Within SOGGA, ZrCo2Ga in Fm-3m, cubic (lattice fixed to that of ZrPd2Ga) is found to have a net spin moment of 0.26 μ_B/atom.